Calculated properties

When an In-on-Hg substitution in HgCr2O4 (space group #227) (1/4 substitution) is calculated with r²SCAN (remark: doubtful), the substitution energy E_sub is -1.8 eV.
We ran HSE06+D3 on ScSb5Se6Te3 (space group #8) and found that its theoretical energy gap is 0.9 eV.